DFT results

WC gives ordered CdS0.25Se0.75 (P4/mmm, No. 123) a density of states within about 0.2 eV of the Fermi energy of 0.262 states/eV per atom.